Simulation summary

DFT (PBEsol) run on BaSrSn2S4 (space group P2/m, monoclinic) finished: atomic volume = 26.8 A^3/atom
MACE-MPA-0 (machine-learned potential) run on ZrNbVN3 (space group P6322, hexagonal) finished: atomic volume = 10.9 A^3/atom
r²SCAN+D3(BJ) run on LaYGaAl (space group F-43m, cubic) finished: atomic volume = 24.6 A^3/atom
r²SCAN+rVV10 run on CaSiSeO6 (space group P312) finished: atomic volume = 10.9 A^3/atom
DFT-LDA run on HgMg3Te4 (space group Amm2, orthorhombic), +2% uniaxial strain along [001] finished: atomic volume = 33.4 A^3/atom
PET-OMat-S (machine-learned potential) run on Si2C3 (space group I-4m2, tetragonal), at 5 GPa finished: atomic volume = 9.3 A^3/atom
HSE06 hybrid DFT run on Nb3Pd2 (space group I4/mmm, tetragonal) finished: atomic volume = 16.4 A^3/atom
DFT-LDA run on BaSbO3 (space group R-3) finished: atomic volume = 14.7 A^3/atom